Calculated properties

Compound  Case  Theory  Remark  d(Cl–H) in the adsorbate [angstrom]
HCl adsorbed on Mo(110) precovered with 10.7 O per nm²  1.12 nm² cell  rev-vdW-DF2  an adsorbed state may be short-lived; the layer has a lower arrangement that the search missed  1.31
HCl adsorbed on Si-terminated CoSi2(111) precovered with 16.1 Si per nm²  1.12 nm² cell  rev-vdW-DF2  -  1.32
HCl(ads) on Si-terminated t-MoSi$_{2}$(112) (N precoverage = 9.7 nm⁻²)  1.24 nm² cell  rev-vdW-DF2  the surface itself rearranges; an adsorbed state may be short-lived; only a state on top of the layer, and a chemisorbed one may have been missed; the layer has a lower arrangement that the search missed; may include a further rebuilding of the surface  1.36